c-elemental silicon, point defect Mn_Si, charge -1, spin 2, about Cs symmetry, nucleus: Si with 4 Si at 2.32 to 2.36 Å, 3.92 Å from the atom with the most spin, mean of 2 alike by HSE06 (remark: may be spin-contaminated; the isotropic part lacks core polarization) → principal ²⁹Si hyperfine value (smallest in size) -4.33 MHz, principal ²⁹Si hyperfine value (middle in size) -4.43 MHz, principal ²⁹Si hyperfine value (largest in size) -6.10 MHz
4H-carborundum, V_C-V_C, 4H polytype, charge -1, spin 1/2, on the quasi-cubic site of C and the quasi-cubic site of C, about C1 symmetry, nucleus: Si with 3 C at 1.87 to 1.93 Å, 3.12 Å from the atom with the most spin by HSE06 (remark: the isotropic part lacks core polarization) → principal ²⁹Si hyperfine value (smallest in size) -95.3 MHz, principal ²⁹Si hyperfine value (middle in size) -98.9 MHz, principal ²⁹Si hyperfine value (largest in size) -127 MHz
α-quartz silicon(IV) oxide (P3_221), point defect C_Si, charge +1, spin 1/2, about C1 symmetry, nucleus: Si with 4 O at 1.60 to 1.66 Å, 1.66 Å from the atom with the most spin by HSE06 (remark: the isotropic part lacks core polarization) → principal ²⁹Si hyperfine value (smallest in size) 37.0 MHz, principal ²⁹Si hyperfine value (middle in size) 39.5 MHz, principal ²⁹Si hyperfine value (largest in size) 40.0 MHz
β-Si3N4 (P63/m), vacancy of Si, charge -3, spin 1/2, about Cs symmetry, nucleus: Si with 4 N at 1.66 to 1.74 Å, 1.66 Å from the atom with the most spin by HSE06 (remark: the isotropic part lacks core polarization) → principal ²⁹Si hyperfine value (smallest in size) 23.2 MHz, principal ²⁹Si hyperfine value (middle in size) 28.7 MHz, principal ²⁹Si hyperfine value (largest in size) 28.8 MHz